{"compound": "monoclinic ZrO2", "space_group": "P21/c", "system": "Sn on Zr's site, charge -1, spin 1/2, about C1 symmetry, nucleus: Sn with 6 O at 2.07 to 2.37 Å, part of the defect and with the most spin", "method": "PBEsol on HSE06 geometries", "remark": "this charge is never the stable one", "net spin on the atom (in its Voronoi cell) [electrons]": 0.335}
{"compound": "zinc-blende silicon carbide", "system": "Ag incorporated on the Si sublattice, 3C polytype, charge -1, spin 1, about C3v symmetry, nucleus: C with 4 Si at 1.87 to 1.89 Å, 2.91 Å from the atom with the most spin, mean of 3 alike", "method": "r2SCAN on HSE06 geometries", "net spin on the atom (in its Voronoi cell) [electrons]": 0.023}
{"compound": "orthorhombic hafnia", "space_group": "Pca2₁", "system": "pair made of Ti incorporated on the Hf sublattice and a vacancy on the O sublattice, charge -1, spin 1/2, on the O site with 4 Hf at a mean 2.18 Å, about C1 symmetry, nucleus: Hf with 6 O at 2.04 to 2.21 Å, 3.35 Å from the atom with the most spin", "method": "PBEsol on HSE06 geometries", "remark": "the electron may be partly the host's own", "net spin on the atom (in its Voronoi cell) [electrons]": 0.035}
{"compound": "cubic indium phosphide", "space_group": "F4̄3m", "system": "pair made of O incorporated on the P sublattice and an interstitial H atom, charge +1, spin 1/2, about C3v symmetry, nucleus: In with 4 P at 2.55 to 2.56 Å, 6.19 Å from the atom with the most spin, mean of 3 alike", "method": "PBEsol on HSE06 geometries", "remark": "this charge is never the stable one", "net spin on the atom (in its Voronoi cell) [electrons]": 0.014}
{"compound": "diamond cubic silicon", "system": "pair made of substitutional Sb and substitutional Te, charge 0, spin 1/2, about C3v symmetry, nucleus: Si with 4 Si at 2.34 to 2.36 Å, 5.75 Å from the atom with the most spin, mean of 3 alike", "method": "DD-PBE0 on HSE06 geometries", "remark": "the cell is far too small for this state", "net spin on the atom (in its Voronoi cell) [electrons]": 0.005}
{"compound": "rutile tin dioxide", "space_group": "P4₂/mnm", "system": "pair made of Nb incorporated on the Sn sublattice and Zn incorporated on the Sn sublattice, charge 0, spin 1/2, about Cs symmetry, nucleus: Sn with 6 O at 2.04 to 2.09 Å, 4.82 Å from the atom with the most spin, mean of 2 alike", "method": "r2SCAN on HSE06 geometries", "net spin on the atom (in its Voronoi cell) [electrons]": 0.000}
{"compound": "cubic gallium phosphide", "system": "P-on-Ga antisite, charge +1, spin 1/2, about C3v symmetry, nucleus: Ga with 4 P at 2.34 to 2.36 Å, 2.34 Å from the atom with the most spin, mean of 3 alike", "method": "DD-PBE0 on HSE06 geometries", "net spin on the atom (in its Voronoi cell) [electrons]": 0.013}
{"compound": "cubic yttria", "space_group": "Ia3̄", "system": "Cl incorporated on the O sublattice, charge -1, spin 1, about C1 symmetry, nucleus: Y with 6 O at 2.23 to 2.36 Å, 5.45 Å from the atom with the most spin", "method": "PBEsol on HSE06 geometries", "net spin on the atom (in its Voronoi cell) [electrons]": 0.115}
{"compound": "hexagonal lanthana", "system": "pair made of Ge incorporated on the La sublattice and an O self-interstitial, charge 0, spin 1/2, about C1 symmetry, nucleus: La with 8 O at 2.39 to 2.82 Å, 2.82 Å from the atom with the most spin, mean of 2 alike", "method": "DD-PBE0 on HSE06 geometries", "remark": "this charge is never the stable one", "net spin on the atom (in its Voronoi cell) [electrons]": -0.007}
{"compound": "wurtzite AlN", "space_group": "P63mc", "system": "Hf on Al's site next to Zr on Al's site, charge +1, spin 1/2, about C1 symmetry, nucleus: Zr with 4 N at 2.04 to 2.10 Å, part of the defect and with the most spin", "method": "PBEsol on HSE06 geometries", "net spin on the atom (in its Voronoi cell) [electrons]": 0.297}
{"compound": "rock-salt magnesium oxide", "system": "pair made of Ti incorporated on the Mg sublattice and a vacancy on the Mg sublattice, charge -1, spin 1/2, about Cs symmetry, nucleus: Ti with 6 O at 1.95 to 2.17 Å, part of the defect and with the most spin", "method": "DD-PBE0 on HSE06 geometries", "net spin on the atom (in its Voronoi cell) [electrons]": 0.896}
{"compound": "zinc-blende gallium arsenide", "system": "interstitial W atom, charge +2, spin 1, about C3v symmetry, nucleus: Ga with 4 As at 2.40 to 2.55 Å and 1 W at 2.56 Å, 2.56 Å from the atom with the most spin", "method": "HSE06", "net spin on the atom (in its Voronoi cell) [electrons]": 0.003, "net s spin on the atom (in its PAW sphere) [electrons]": -0.007, "net p spin on the atom (in its PAW sphere) [electrons]": -0.012, "net d spin on the atom (in its PAW sphere) [electrons]": 0.004}